compound & space group & theory & μ$_n$ at 600 K from AMSET [cm²/Vs] & maximum n-type power factor at 600 K (AMSET) [μW/(cm K²)] & S (AMSET, n$_e$ = 10¹⁹ cm⁻³, T = 600 K) [uV/K] & ZT at optimal n-type doping (T = 600 K, assumed κ$_L$) & AMSET-calculated n-type mobility at 600 K along the axis with the second-highest mobility [cm²/Vs] & intrinsic electron–polar-phonon scattering rate at 600 K [per ps] \\
\hline
half-Heusler ScNiSb & F-43m & AMSET without the carriers' screening of phonons (r2SCAN's bands fitted to HSE06's, with spin-orbit coupling) & 78 & 101.8 & -357 & 1.99 & 78 & 37.2 \\
tetragonal SnIn$_2$ZnP$_4$ & I-42m & AMSET without the carriers' screening of phonons (r2SCAN's bands fitted to HSE06's, with spin-orbit coupling) & 621 & 10.1 & -142 & 0.43 & 621 & 20.9 \\